DFT results

When the gas-phase dissociation AlH(NEt2) → Al(NEt2) + H is calculated with B2GP-PLYP-D3(BJ)//ωB97X-D3(BJ) (remark: not checked against measurements), the bond dissociation energy (BDE) at 0 K is 1.75 eV.